DFT-r2SCAN run on ZnP2O6 [Aea2] finished: calculated band gap = 5.82 eV
DFT-r2SCAN run on Lu2MnPt2 [Cmce] finished: calculated band gap = 0.00 eV
HSEsol run on NiAs-type BaO finished: calculated band gap = 3.73 eV [measured: BaO (phase not stated): band gap = 3.98 eV (2 K, direct, at X)]
r²SCAN+rVV10 run on TaI3Br [P-1] finished: calculated band gap = 1.00 eV
DFT-r2SCAN run on Li2Ba [P6/mmm] finished: calculated band gap = 0.00 eV
GW (G0W0 from r²SCAN) run on NbI2Br2 [Cm], start: r²SCAN finished: calculated band gap = 1.48 eV
DFT-r2SCAN run on CeZnPO [R-3m] finished: calculated band gap = 0.54 eV
DFT-r2SCAN run on Mg2P2Se6 [R-3] finished: calculated band gap = 2.48 eV
DFT-HSE06 run on BaZnPH [P4/nmm] finished: calculated band gap = 1.17 eV
HSEsol run on K2PdP2 [Cmcm] finished: calculated band gap = 1.80 eV
DD-r²SCANH run on MgC2O4 [P21/c] finished: calculated band gap = 7.54 eV
DD-r²SCANH with spin-orbit coupling run on Sb2O5 [C2/c] finished: calculated band gap = 3.39 eV [measured: Sb2O5 (phase not stated): band gap = 3.0 eV (anodic passive film on the metal)]
GW (G0W0 from HSE06) run on Rb2Ge2O3 [R-3m] finished: calculated band gap = 3.16 eV
r²SCAN+rVV10 run on CsAsO3 [Pbcm] finished: calculated band gap = 3.89 eV
GW (G0W0 from r²SCAN) run on LiAlTe2 [I-42d], start: r²SCAN finished: calculated band gap = 3.73 eV
r²SCAN+U run on CaVO3 [C2/c] finished: calculated band gap = 0.21 eV